Simulation summary

1. Ca1 Cr1 Mg30 O32 (space group #123): r2SCAN+U magnetic moment per atom 0.06 μ_B/atom